DFT results

Formula & Space group & Case & Method & Seebeck coefficient S at T = 900 K and doping concentration 1e+18 cm⁻³ [uV/K] & Seebeck coefficient S at T = 900 K and doping concentration 1e+19 cm⁻³ [uV/K] & Seebeck coefficient S at T = 900 K and doping concentration 1e+20 cm⁻³ [uV/K] & Seebeck coefficient S at T = 900 K and doping concentration 1e+21 cm⁻³ [uV/K] \\
\hline
orthorhombic KGaH4 & No. 62 & electron transport & HSE06 + SOC & -760 & -562 & -364 & -168 \\
Y3TaO7 & C2221 & electrons & HSE06 + SOC & -737 & -539 & -342 & -155 \\